Relaxed structures from a DFT study of interstitial H in amorphous In-Sn oxide (In:Sn = 1:1)

They can include metastable forms and reference structures, such as a clean host or a free molecule. Learned potentials proposed many of the starting structures, and made any amorphous part.

A periodic cell (HIn28O98Sn28, charge +1), relaxed in r2SCAN:
155
Lattice="12.5843 0 0 0 12.5843 0 0 0 12.5843" pbc="T T T"
Sn 2.79 5.112 0.126
O 10.078 11.712 0.098
O 7.014 4.568 0.229
Sn 10.518 7.415 0.198
O 8.598 1.885 0.306
H 1.728 9.713 0.338
In 11.845 10.576 0.352
In 9.005 4.088 0.758
O 1.403 10.434 0.896
Sn 10.511 0.957 0.954
O 11.804 3.053 0.967
O 2.142 3.34 1.001
In 8.593 10.595 1.006
Sn 6.643 1.414 1.135
O 5.121 2.855 1.076
O 6.527 7.394 1.104
In 4.463 7.765 1.138
O 12.332 0.038 1.296
O 1.264 5.802 1.277
O 9.191 8.544 1.333
O 9.901 5.895 1.368
O 4.747 10.96 1.433
O 11.874 8.363 1.486
O 7.39 12.217 1.573
O 2.429 0.208 1.651
In 3.47 1.961 1.842
O 4.228 5.589 1.754
Sn 6.044 4.474 2.013
O 2.887 8.664 2.11
Sn 0.548 4.024 2.198
Sn 3.029 10.675 2.327
O 7.144 9.737 2.353
O 7.234 2.829 2.523
In 0.97 7.577 2.453
O 9.785 3.634 2.627
O 10.185 10.806 2.637
Sn 7.758 7.821 2.689
O 9.818 0.95 2.805
O 5.426 0.775 2.899
O 7.36 5.741 3.011
Sn 6.217 11.382 3.026
In 0.694 0.268 3.16
O 12.133 5.392 3.265
In 10.701 8.937 3.287
Sn 10.172 5.415 3.424
O 0.542 2.338 3.488
O 2.195 4.285 3.572
O 9.541 7.302 3.723
O 3.229 1.871 3.911
O 5.118 4.133 3.889
Sn 3.585 5.657 3.897
O 0.085 9.11 3.908
O 2.049 11.36 3.87
O 4.903 7.101 4.049
In 8.69 2.537 4.05
O 1.961 6.877 4.082
O 4.652 10.444 4.052
Sn 9.962 12.06 4.216
O 7.71 11.755 4.427
Sn 5.105 2.047 4.577
O 7.203 8.154 4.602
O 11.987 12.547 4.753
Sn 1.832 2.881 4.962
O 9.25 4.458 5.008
In 6.626 6.14 4.966
O 10.454 10.29 5.306
O 9.494 1.093 5.373
O 6.906 1.94 5.383
In 5.372 8.86 5.407
O 11.804 6.841 5.486
O 4.627 0.249 5.707
In 3.199 11.198 5.674
Sn 1.139 6.259 5.822
Sn 12.532 9.56 5.821
O 0.687 4.214 5.916
O 3.119 5.56 5.962
O 1.931 1.313 6.28
In 6.813 12.409 6.26
O 4.318 2.853 6.384
O 6.853 4.721 6.394
O 1.112 11.089 6.352
O 1.306 8.194 6.465
Sn 0.191 0.304 6.749
O 8.989 6.878 6.76
O 5.805 7.146 6.771
O 3.752 9.419 6.751
O 6.169 10.46 6.773
O 11.72 2.121 7.022
Sn 8.785 4.798 6.975
Sn 9.75 1.263 7.344
Sn 10.958 6.916 7.253
In 9.717 10.479 7.321
O 11.324 8.958 7.409
O 11.027 12.189 7.413
Sn 3.807 1.206 7.465
In 6.359 3.025 7.497
O 10.711 4.872 7.478
O 8.513 2.869 7.559
In 4.41 5.732 7.574
O 8.442 12.222 7.582
Sn 12.496 3.829 7.78
O 0.425 5.97 7.925
O 3.457 11.846 7.93
O 5.886 1.038 7.958
In 7.407 7.548 8.148
In 2.083 8.503 8.329
Sn 4.942 10.218 8.349
O 1.787 3.416 8.422
O 8.435 9.337 8.481
O 0.724 0.355 8.739
O 5.276 4.319 8.784
O 0.657 10.078 8.813
O 8.134 5.574 8.879
O 3.227 6.81 8.871
O 5.873 8.594 9.177
O 10.195 1.538 9.266
O 10.912 7.19 9.274
O 3.83 1.689 9.458
O 3.381 9.635 9.578
O 10.402 10.728 9.57
In 2.022 11.465 9.579
O 11.853 4.237 9.701
Sn 11.718 9.136 9.711
In 11.517 12.55 9.845
In 8.123 10.852 9.906
O 5.81 11.323 9.87
In 5.936 0.912 10.105
Sn 0.256 6.043 10.077
O 0.833 7.902 10.093
Sn 2.58 3.089 10.186
In 9.694 5.626 10.242
O 7.079 2.73 10.302
In 4.277 7.747 10.416
O 7.994 0.217 10.532
Sn 8.935 1.953 10.801
In 6.041 4.489 10.808
O 6.044 6.57 10.863
O 1.45 4.743 11.107
O 1.247 1.977 11.217
O 0.194 11.553 11.219
O 9.649 3.823 11.316
O 3.05 11.889 11.335
O 3.962 4.049 11.35
In 12.088 3.238 11.53
O 8.863 7.102 11.527
O 10.926 1.404 11.594
O 11.455 6.016 11.602
O 11.181 9.018 11.651
O 7.746 9.869 11.729
Sn 7.072 7.99 11.838
In 4.93 11.12 11.896
O 5.135 8.982 12.002
O 3.314 6.947 12.133
O 5.59 0.582 12.168
In 1.461 0.212 12.368

A periodic cell (HIn28O98Sn28, charge +1), relaxed in HSE06:
155
Lattice="12.5843 0 0 0 12.5843 0 0 0 12.5843" pbc="T T T"
Sn 2.787 5.119 0.123
O 10.057 11.689 0.129
O 6.978 4.556 0.239
Sn 10.514 7.416 0.211
O 8.571 1.869 0.301
In 11.843 10.6 0.319
H 1.707 9.712 0.362
In 8.97 4.088 0.73
O 1.382 10.433 0.912
Sn 10.473 0.93 0.952
O 11.831 3.096 0.959
O 2.156 3.37 1.012
In 8.575 10.581 1.031
Sn 6.619 1.399 1.139
O 5.103 2.826 1.093
O 6.513 7.421 1.113
In 4.453 7.759 1.121
O 12.304 0.039 1.296
O 1.281 5.818 1.289
O 9.877 5.886 1.346
O 9.17 8.535 1.327
O 4.724 10.973 1.424
O 11.858 8.328 1.519
O 2.404 0.231 1.633
O 7.367 12.208 1.572
O 4.227 5.588 1.761
In 3.44 1.976 1.862
Sn 6.025 4.452 2.022
O 2.887 8.668 2.096
Sn 0.555 4.042 2.19
Sn 3.026 10.672 2.324
O 7.14 9.737 2.372
O 7.206 2.806 2.528
In 0.972 7.575 2.468
O 9.732 3.63 2.589
Sn 7.754 7.817 2.688
O 10.148 10.785 2.679
O 9.819 0.936 2.804
O 5.42 0.76 2.914
O 7.328 5.744 3.002
Sn 6.214 11.384 3.033
In 0.677 0.265 3.145
O 12.104 5.369 3.254
In 10.707 8.931 3.303
Sn 10.152 5.397 3.382
O 0.557 2.336 3.463
O 2.181 4.289 3.589
O 9.544 7.289 3.691
O 3.231 1.892 3.923
O 5.099 4.119 3.882
Sn 3.578 5.646 3.905
O 0.078 9.103 3.936
O 2.067 11.384 3.853
In 8.684 2.531 4.036
O 4.661 10.442 4.044
O 1.953 6.861 4.091
O 4.884 7.083 4.084
Sn 9.965 12.061 4.232
O 7.7 11.767 4.425
Sn 5.104 2.035 4.579
O 7.191 8.139 4.588
O 11.992 12.572 4.751
Sn 1.805 2.872 4.951
O 9.279 4.447 4.985
In 6.609 6.141 4.955
O 10.472 10.318 5.335
O 9.512 1.108 5.363
O 6.902 1.933 5.372
In 5.383 8.866 5.404
O 11.852 6.867 5.522
O 4.622 0.246 5.712
In 3.202 11.198 5.667
Sn 1.165 6.262 5.848
Sn 12.549 9.535 5.844
O 0.716 4.219 5.94
O 3.132 5.572 5.977
O 1.925 1.332 6.283
O 1.105 11.087 6.338
In 6.821 12.41 6.258
O 4.35 2.836 6.39
O 6.894 4.724 6.36
O 1.337 8.192 6.5
Sn 0.197 0.306 6.74
O 9.025 6.882 6.746
O 3.778 9.441 6.724
O 5.832 7.148 6.77
O 6.174 10.474 6.774
Sn 8.812 4.809 6.947
O 11.73 2.124 7.043
Sn 9.757 1.279 7.337
Sn 10.975 6.915 7.263
In 9.739 10.498 7.335
O 11.34 8.957 7.413
O 11.04 12.21 7.429
Sn 3.83 1.204 7.463
O 8.528 2.886 7.54
In 6.372 3.037 7.467
O 10.729 4.877 7.466
O 8.467 12.243 7.538
In 4.431 5.759 7.577
Sn 12.499 3.834 7.788
O 3.466 11.855 7.93
O 5.898 1.055 7.958
O 0.428 5.962 7.952
In 7.436 7.563 8.125
Sn 4.95 10.211 8.336
In 2.071 8.479 8.375
O 1.765 3.423 8.454
O 8.433 9.365 8.467
O 0.728 0.332 8.727
O 5.325 4.349 8.76
O 8.176 5.608 8.847
O 3.262 6.825 8.878
O 0.667 10.058 8.856
O 5.886 8.592 9.152
O 10.183 1.52 9.271
O 10.906 7.2 9.27
O 3.828 1.708 9.443
O 3.394 9.63 9.553
O 10.417 10.707 9.575
In 2.035 11.464 9.555
O 11.852 4.225 9.715
Sn 11.72 9.117 9.722
In 11.516 12.539 9.804
In 8.116 10.832 9.925
O 5.801 11.315 9.866
In 5.954 0.903 10.093
Sn 0.242 6.022 10.091
O 0.818 7.872 10.098
Sn 2.574 3.086 10.191
O 7.072 2.723 10.325
In 9.681 5.64 10.252
In 4.316 7.753 10.41
O 8.003 0.208 10.494
Sn 8.926 1.946 10.804
In 6.023 4.482 10.805
O 6.066 6.569 10.874
O 1.45 4.753 11.115
O 1.256 1.987 11.232
O 0.169 11.593 11.222
O 9.612 3.826 11.304
O 3.95 4.052 11.34
O 3.025 11.868 11.326
In 12.085 3.219 11.534
O 8.866 7.114 11.534
O 10.895 1.413 11.618
O 11.433 6.033 11.592
O 11.215 9.01 11.669
O 7.757 9.85 11.735
Sn 7.079 7.983 11.858
In 4.907 11.125 11.889
O 5.14 8.988 11.996
O 5.608 0.565 12.149
O 3.343 6.932 12.119
In 1.457 0.216 12.357

A periodic cell (HIn28O98Sn28, charge -1), relaxed in r2SCAN:
155
Lattice="12.5843 0 0 0 12.5843 0 0 0 12.5843" pbc="T T T"
Sn 2.786 5.125 0.125
H 2.824 10.338 0.125
O 10.102 11.688 0.111
O 7.005 4.555 0.218
Sn 10.521 7.376 0.202
O 8.554 1.875 0.281
In 11.909 10.617 0.314
In 9.005 4.047 0.765
Sn 10.43 0.961 0.922
O 2.103 3.314 0.921
O 11.682 3.257 0.891
In 8.614 10.572 1.038
O 12.334 0.426 1.132
O 5.084 2.844 1.121
O 6.508 7.393 1.141
Sn 6.601 1.375 1.193
In 4.449 7.825 1.156
O 1.264 5.793 1.274
O 9.18 8.503 1.315
O 9.862 5.857 1.364
O 2.442 0.238 1.457
O 11.83 8.163 1.543
O 4.773 10.916 1.584
O 7.396 12.187 1.597
O 4.218 5.582 1.764
O 0.725 10.639 1.784
In 3.409 1.974 1.882
Sn 2.774 10.666 1.923
Sn 6.027 4.468 2
Sn 0.521 3.996 2.138
O 2.866 8.63 2.167
In 1.012 7.621 2.43
O 7.22 9.71 2.428
O 7.24 2.84 2.497
O 9.774 3.596 2.647
Sn 7.776 7.786 2.72
O 10.186 10.781 2.652
O 9.756 0.911 2.786
O 5.47 0.776 2.948
O 7.355 5.709 2.998
In 0.635 12.574 3.001
Sn 6.206 11.335 3.056
O 0.576 2.211 3.337
O 12.129 5.277 3.31
In 10.74 8.912 3.259
Sn 10.178 5.387 3.421
O 2.199 4.227 3.512
O 9.566 7.279 3.715
O 2.339 11.455 3.729
O 3.275 1.887 3.944
O 5.144 4.146 3.915
Sn 3.559 5.627 3.895
O 0.074 9.016 3.984
In 8.67 2.512 4.05
O 1.925 6.815 4.065
O 4.883 7.057 4.108
Sn 9.931 12.034 4.219
O 4.918 10.41 4.307
O 7.764 11.737 4.456
Sn 5.142 2.063 4.61
O 7.234 8.037 4.648
O 11.997 12.493 4.695
Sn 1.733 2.802 4.858
O 9.202 4.466 5.002
In 6.58 6.042 4.956
O 10.451 10.277 5.336
O 9.564 1.113 5.354
O 6.956 1.906 5.372
O 11.765 6.774 5.48
In 5.468 8.817 5.516
In 3.286 11.15 5.55
O 4.653 0.263 5.728
Sn 1.107 6.235 5.799
Sn 12.523 9.567 5.848
O 0.667 4.178 5.862
O 3.087 5.541 5.965
O 1.928 1.336 6.273
O 1.162 11.085 6.268
In 6.807 12.381 6.265
O 4.421 2.855 6.439
O 6.83 4.671 6.43
O 1.279 8.167 6.472
Sn 0.208 0.277 6.696
O 8.979 6.871 6.807
O 5.817 7.096 6.814
O 3.765 9.421 6.811
O 6.236 10.45 6.907
O 11.73 2.104 6.993
Sn 8.764 4.788 6.97
Sn 9.759 1.255 7.317
Sn 10.951 6.897 7.252
In 9.708 10.471 7.343
Sn 3.819 1.201 7.448
O 11.318 8.94 7.43
O 11.046 12.173 7.39
O 10.693 4.846 7.459
O 8.516 2.858 7.572
In 6.363 3.01 7.629
In 4.371 5.715 7.573
O 8.462 12.222 7.565
Sn 12.496 3.819 7.737
O 0.403 5.955 7.887
O 3.463 11.857 7.94
O 5.898 0.997 7.999
In 7.391 7.532 8.201
In 2.126 8.543 8.294
O 1.805 3.493 8.359
Sn 4.921 10.259 8.402
O 8.46 9.309 8.535
O 0.711 0.363 8.696
O 5.249 4.359 8.829
O 0.66 10.101 8.776
O 8.109 5.544 8.89
O 3.238 6.841 8.877
O 10.182 1.531 9.234
O 5.859 8.614 9.189
O 10.915 7.174 9.275
O 3.844 1.791 9.41
O 3.362 9.664 9.637
O 10.419 10.731 9.583
In 2.011 11.494 9.566
O 11.853 4.255 9.656
Sn 11.735 9.141 9.707
In 11.518 12.558 9.817
In 8.061 10.832 9.93
Sn 0.249 6.059 10.037
O 0.833 7.913 10.033
O 5.765 11.305 9.968
Sn 2.586 3.186 10.128
In 5.855 0.879 10.158
In 9.681 5.629 10.23
O 7.029 2.717 10.252
In 4.29 7.769 10.437
O 7.959 0.208 10.516
Sn 8.894 1.942 10.759
In 6.038 4.504 10.829
O 6.078 6.59 10.86
O 1.512 4.84 11.037
O 1.15 2.114 11.057
O 0.254 11.59 11.206
O 3.076 12.226 11.175
O 9.595 3.817 11.277
O 3.969 4.047 11.372
In 11.983 3.282 11.48
O 8.869 7.088 11.527
O 10.856 1.419 11.552
O 11.454 5.988 11.578
O 11.254 9 11.673
O 7.829 9.832 11.746
Sn 7.086 7.992 11.887
O 5.176 8.999 12.022
In 4.72 11.136 12.004
O 3.357 6.947 12.144
O 5.564 0.562 12.223
In 1.417 0.447 12.256

A periodic cell (HIn28O98Sn28, charge -1), relaxed in HSE06:
155
Lattice="12.5843 0 0 0 12.5843 0 0 0 12.5843" pbc="T T T"
Sn 2.786 5.132 0.12
H 2.8 10.347 0.133
O 10.094 11.663 0.149
O 6.971 4.541 0.228
Sn 10.518 7.375 0.21
O 8.537 1.86 0.284
In 11.912 10.628 0.288
In 8.969 4.05 0.737
Sn 10.4 0.934 0.926
O 2.121 3.344 0.933
O 11.721 3.299 0.883
O 12.31 0.441 1.136
O 5.07 2.813 1.14
O 6.493 7.419 1.146
In 4.434 7.824 1.138
In 8.602 10.557 1.058
Sn 6.582 1.36 1.2
O 1.285 5.804 1.288
O 9.843 5.848 1.342
O 9.169 8.494 1.311
O 2.421 0.254 1.455
O 11.821 8.12 1.57
O 4.754 10.927 1.585
O 7.378 12.175 1.591
O 4.22 5.577 1.77
O 0.707 10.655 1.768
In 3.378 1.986 1.892
Sn 2.758 10.669 1.916
Sn 6.007 4.445 2.01
Sn 0.533 4.012 2.134
O 2.856 8.632 2.145
In 1.017 7.614 2.445
O 7.216 9.706 2.435
O 7.212 2.816 2.508
O 9.726 3.592 2.606
Sn 7.771 7.782 2.714
O 10.143 10.753 2.699
O 9.753 0.894 2.789
O 5.475 0.756 2.963
O 7.322 5.712 2.988
In 0.621 12.578 2.992
Sn 6.202 11.33 3.054
O 0.595 2.219 3.325
O 12.105 5.252 3.303
In 10.742 8.895 3.263
Sn 10.164 5.366 3.379
O 2.195 4.229 3.53
O 9.564 7.26 3.686
O 2.327 11.45 3.716
O 3.274 1.894 3.945
O 5.125 4.128 3.908
Sn 3.557 5.617 3.904
In 8.668 2.505 4.037
O 0.061 9.011 4
O 1.922 6.798 4.075
O 4.866 7.041 4.14
Sn 9.927 12.031 4.237
O 4.928 10.41 4.308
O 7.755 11.748 4.452
Sn 5.135 2.043 4.602
O 7.222 8.032 4.629
O 11.999 12.52 4.692
Sn 1.725 2.797 4.856
In 6.57 6.055 4.943
O 9.237 4.45 4.981
O 9.569 1.123 5.349
O 6.942 1.908 5.369
O 10.471 10.31 5.374
O 11.807 6.787 5.513
In 5.477 8.828 5.519
In 3.287 11.148 5.531
O 4.646 0.255 5.735
Sn 1.131 6.236 5.824
O 0.701 4.18 5.884
Sn 12.532 9.552 5.861
O 3.104 5.556 5.982
O 1.922 1.346 6.271
O 1.149 11.085 6.259
In 6.813 12.38 6.261
O 4.428 2.834 6.429
O 6.87 4.688 6.394
O 1.3 8.168 6.493
Sn 0.21 0.282 6.686
O 9.014 6.879 6.792
O 5.842 7.11 6.814
O 3.777 9.444 6.794
Sn 8.792 4.803 6.944
O 6.232 10.464 6.908
O 11.735 2.11 7.011
Sn 9.763 1.274 7.313
Sn 10.971 6.898 7.262
O 11.338 8.938 7.434
In 9.736 10.493 7.369
O 11.055 12.201 7.406
Sn 3.835 1.198 7.452
O 10.71 4.853 7.455
O 8.481 12.242 7.525
O 8.527 2.88 7.552
In 6.373 3.02 7.563
In 4.397 5.747 7.579
Sn 12.501 3.824 7.743
O 0.41 5.946 7.909
O 5.905 1.022 7.996
O 3.475 11.868 7.956
In 7.42 7.55 8.179
In 2.125 8.536 8.318
O 1.784 3.488 8.392
Sn 4.922 10.258 8.393
O 8.453 9.342 8.523
O 0.713 0.344 8.684
O 5.308 4.379 8.793
O 0.678 10.085 8.814
O 8.152 5.583 8.862
O 3.274 6.864 8.876
O 10.166 1.514 9.241
O 5.875 8.618 9.174
O 10.915 7.182 9.273
O 3.839 1.804 9.403
O 3.375 9.661 9.619
O 10.444 10.707 9.579
In 2.022 11.499 9.554
O 11.856 4.245 9.668
Sn 11.747 9.124 9.716
In 11.516 12.544 9.775
In 8.027 10.814 9.944
Sn 0.24 6.041 10.049
O 0.825 7.886 10.028
O 5.761 11.306 9.959
In 5.877 0.881 10.146
Sn 2.572 3.175 10.141
In 9.675 5.641 10.241
O 7.032 2.71 10.293
In 4.319 7.781 10.432
O 7.968 0.198 10.487
Sn 8.889 1.931 10.769
In 6.021 4.495 10.821
O 6.088 6.586 10.872
O 1.519 4.849 11.039
O 1.155 2.117 11.087
O 0.227 11.619 11.202
O 3.051 12.199 11.186
O 9.576 3.818 11.272
O 3.959 4.051 11.357
In 11.968 3.258 11.482
O 8.868 7.095 11.535
O 10.825 1.421 11.572
O 11.438 6.007 11.567
O 11.28 8.991 11.686
O 7.828 9.816 11.752
Sn 7.086 7.983 11.901
O 5.173 9.007 12.019
In 4.715 11.148 12.01
O 3.383 6.934 12.13
O 5.582 0.551 12.206
In 1.402 0.436 12.258

A periodic cell (HIn28O98Sn28, charge +1), relaxed in r2SCAN:
155
Lattice="12.5843 0 0 0 12.5843 0 0 0 12.5843" pbc="T T T"
Sn 2.788 5.057 0.098
O 6.968 4.532 0.203
Sn 10.516 7.382 0.216
O 10.089 11.718 0.157
O 8.549 1.874 0.271
In 11.897 10.663 0.411
In 8.956 4.05 0.709
Sn 10.453 1.016 0.936
O 11.726 3.157 0.902
O 2.107 3.265 0.953
O 5.081 2.827 1.086
O 6.514 7.37 1.096
In 4.46 7.77 1.127
In 8.621 10.567 1.051
O 12.327 0.332 1.19
Sn 6.604 1.372 1.157
O 1.235 5.72 1.215
O 9.833 5.841 1.331
O 9.182 8.501 1.349
O 4.681 10.895 1.478
O 2.425 0.193 1.562
O 11.806 8.126 1.632
O 7.338 12.158 1.558
O 4.197 5.557 1.741
O 0.838 10.576 1.843
In 3.442 1.942 1.887
Sn 6.013 4.443 1.997
O 2.829 8.7 1.964
Sn 0.513 3.971 2.167
Sn 2.857 10.722 2.208
In 1.054 7.523 2.27
O 7.155 9.7 2.376
O 7.192 2.797 2.522
O 9.74 3.538 2.567
Sn 7.743 7.772 2.688
O 10.247 10.713 2.675
O 9.748 0.87 2.783
O 5.418 0.742 2.919
O 7.341 5.694 2.978
Sn 6.196 11.332 3.047
In 0.646 0.133 3.073
H 0.43 9.931 3.237
Sn 10.127 5.325 3.345
O 12.091 5.281 3.31
O 0.55 2.258 3.428
In 10.687 8.823 3.35
O 2.179 4.258 3.521
O 9.518 7.204 3.725
O 3.259 1.901 3.947
O 5.126 4.151 3.909
Sn 3.558 5.641 3.867
O 0.163 9.212 3.901
O 2.236 11.495 3.909
In 8.669 2.469 4.03
O 1.92 6.874 3.998
O 4.875 7.09 4.014
O 4.774 10.399 4.174
Sn 9.962 12.004 4.215
O 7.757 11.707 4.43
Sn 5.134 2.047 4.603
O 7.215 8.059 4.61
O 11.989 12.459 4.717
Sn 1.773 2.857 4.913
In 6.558 6.057 4.928
O 9.218 4.411 4.951
O 10.501 10.181 5.341
O 9.545 1.065 5.353
O 6.948 1.897 5.368
In 5.436 8.832 5.447
O 11.854 7.199 5.478
O 4.667 0.251 5.728
In 3.272 11.159 5.683
O 0.676 4.266 5.85
Sn 1.141 6.324 5.782
O 3.101 5.595 5.926
Sn 12.521 9.525 5.911
O 1.935 1.347 6.29
O 1.131 11.065 6.342
In 6.837 12.385 6.259
O 4.401 2.856 6.421
O 6.864 4.69 6.395
O 1.417 8.25 6.432
Sn 0.228 0.276 6.741
O 9.019 6.896 6.756
O 5.808 7.103 6.769
O 3.809 9.406 6.805
O 6.237 10.442 6.834
Sn 8.805 4.802 6.915
O 11.758 2.11 6.987
Sn 9.783 1.254 7.314
O 10.761 4.901 7.297
Sn 10.973 6.95 7.258
In 9.731 10.474 7.361
O 11.058 12.168 7.399
Sn 3.839 1.2 7.455
O 8.561 2.877 7.539
O 11.353 8.977 7.537
In 6.402 3.023 7.571
In 4.383 5.71 7.556
O 8.476 12.22 7.569
Sn 12.501 3.852 7.706
O 0.4 6.048 7.838
O 3.481 11.843 7.944
O 5.91 1.026 7.983
In 7.414 7.537 8.136
O 1.801 3.519 8.346
In 2.119 8.527 8.337
Sn 4.974 10.212 8.382
O 8.471 9.314 8.527
O 0.742 0.343 8.742
O 5.253 4.326 8.794
O 8.156 5.558 8.834
O 3.23 6.809 8.864
O 0.695 10.094 8.858
O 10.212 1.529 9.232
O 5.901 8.577 9.191
O 10.934 7.165 9.3
O 3.792 1.687 9.444
O 11.826 4.28 9.614
O 3.411 9.637 9.614
O 10.429 10.738 9.63
In 2.06 11.476 9.613
Sn 11.756 9.155 9.777
In 8.136 10.829 9.948
O 5.808 11.306 9.919
In 11.543 12.562 9.86
Sn 0.231 6.061 10.047
In 5.926 0.888 10.117
Sn 2.563 3.137 10.108
O 0.85 7.898 10.084
O 7.068 2.725 10.234
In 9.67 5.644 10.234
In 4.287 7.725 10.418
O 7.991 0.207 10.516
Sn 8.925 1.943 10.749
In 6.019 4.476 10.804
O 6.067 6.557 10.854
O 1.455 4.769 11.044
O 1.164 2.057 11.086
O 9.621 3.82 11.266
O 3.95 4.006 11.331
O 0.231 11.58 11.274
O 3.005 11.892 11.414
In 12.009 3.303 11.472
O 8.874 7.12 11.517
O 10.879 1.428 11.561
O 11.453 5.982 11.602
Sn 7.073 7.987 11.839
O 11.283 9.015 11.752
O 7.775 9.855 11.764
In 4.897 11.108 11.939
O 5.146 8.972 11.999
O 3.341 6.894 12.129
O 5.571 0.566 12.172
In 1.419 0.41 12.318

A periodic cell (HIn28O98Sn28, charge +1), relaxed in HSE06:
155
Lattice="12.5843 0 0 0 12.5843 0 0 0 12.5843" pbc="T T T"
Sn 2.791 5.068 0.09
O 6.937 4.524 0.213
Sn 10.515 7.377 0.23
O 10.084 11.691 0.195
O 8.535 1.856 0.274
In 11.905 10.672 0.37
In 8.921 4.048 0.696
Sn 10.43 0.989 0.937
O 11.761 3.175 0.897
O 2.127 3.296 0.962
O 5.07 2.798 1.101
O 6.504 7.397 1.103
In 4.451 7.77 1.102
In 8.61 10.554 1.075
O 12.31 0.331 1.196
Sn 6.587 1.358 1.161
O 1.258 5.733 1.222
O 9.817 5.83 1.318
O 9.175 8.493 1.35
O 4.649 10.902 1.469
O 2.405 0.21 1.55
O 7.32 12.148 1.557
O 4.199 5.559 1.746
O 11.799 8.08 1.663
O 0.834 10.558 1.792
In 3.417 1.954 1.897
Sn 5.994 4.424 2.006
O 2.832 8.695 1.958
Sn 0.527 3.983 2.156
Sn 2.826 10.722 2.168
In 1.066 7.525 2.274
O 7.155 9.699 2.388
O 7.175 2.78 2.52
O 9.703 3.538 2.54
Sn 7.741 7.768 2.686
O 10.198 10.693 2.726
O 9.752 0.861 2.785
O 5.421 0.727 2.932
O 7.307 5.698 2.97
In 0.639 0.145 3.067
Sn 6.198 11.33 3.053
O 12.076 5.247 3.298
Sn 10.125 5.31 3.319
H 0.422 9.939 3.302
O 0.572 2.262 3.41
In 10.687 8.814 3.354
O 2.176 4.26 3.535
O 9.522 7.191 3.701
O 3.255 1.906 3.949
O 5.104 4.128 3.896
Sn 3.553 5.635 3.877
O 0.148 9.216 3.927
O 2.227 11.473 3.879
In 8.666 2.469 4.019
O 1.908 6.859 4.008
O 4.86 7.071 4.057
O 4.805 10.406 4.187
Sn 9.96 12.01 4.231
O 7.753 11.722 4.43
Sn 5.125 2.03 4.597
O 7.208 8.053 4.594
O 11.99 12.485 4.711
Sn 1.761 2.856 4.907
O 9.247 4.402 4.936
In 6.552 6.069 4.92
O 9.557 1.083 5.347
O 6.935 1.895 5.358
O 10.525 10.208 5.379
O 11.881 7.204 5.509
In 5.453 8.844 5.454
O 4.657 0.247 5.734
In 3.274 11.158 5.658
Sn 1.158 6.328 5.804
O 0.702 4.27 5.867
O 3.11 5.608 5.941
Sn 12.524 9.517 5.939
O 1.925 1.362 6.287
O 1.12 11.071 6.329
In 6.84 12.386 6.254
O 4.41 2.837 6.413
O 6.898 4.7 6.359
O 1.421 8.249 6.466
Sn 0.229 0.283 6.735
O 9.048 6.9 6.749
O 5.836 7.113 6.771
O 3.824 9.43 6.782
O 6.238 10.459 6.843
Sn 8.825 4.813 6.895
O 11.76 2.116 7.007
Sn 9.784 1.272 7.31
O 10.771 4.904 7.301
Sn 10.987 6.945 7.271
In 9.749 10.495 7.38
O 11.066 12.192 7.415
Sn 3.852 1.197 7.457
O 8.564 2.893 7.52
In 6.403 3.034 7.517
O 8.495 12.24 7.525
In 4.405 5.745 7.558
O 11.361 8.971 7.552
Sn 12.502 3.858 7.71
O 0.399 6.039 7.854
O 3.485 11.854 7.949
O 5.915 1.048 7.982
In 7.44 7.55 8.125
O 1.777 3.52 8.374
In 2.112 8.514 8.368
Sn 4.974 10.214 8.371
O 8.466 9.341 8.515
O 0.741 0.328 8.732
O 5.309 4.357 8.761
O 8.195 5.589 8.812
O 3.264 6.831 8.865
O 0.703 10.078 8.892
O 10.193 1.516 9.238
O 5.909 8.582 9.168
O 10.932 7.164 9.302
O 3.787 1.712 9.428
O 11.83 4.27 9.626
O 3.42 9.636 9.595
O 10.442 10.717 9.634
In 2.066 11.479 9.593
Sn 11.758 9.135 9.781
In 11.535 12.552 9.818
O 5.798 11.303 9.917
In 8.124 10.809 9.966
In 5.949 0.882 10.106
Sn 2.549 3.134 10.117
Sn 0.217 6.044 10.06
O 0.836 7.872 10.079
In 9.662 5.65 10.247
O 7.067 2.716 10.276
In 4.324 7.736 10.409
O 8.003 0.195 10.484
Sn 8.918 1.933 10.761
In 6.007 4.472 10.796
O 6.088 6.559 10.86
O 1.461 4.783 11.046
O 1.167 2.067 11.109
O 9.602 3.818 11.268
O 3.941 4.015 11.315
O 0.204 11.615 11.262
O 2.977 11.876 11.408
In 11.992 3.282 11.475
O 8.879 7.122 11.53
O 10.853 1.425 11.578
O 11.438 5.994 11.599
O 11.308 9 11.761
O 7.793 9.832 11.77
Sn 7.082 7.979 11.857
In 4.873 11.117 11.931
O 5.155 8.981 11.991
O 3.371 6.885 12.11
O 5.59 0.551 12.157
In 1.403 0.406 12.312
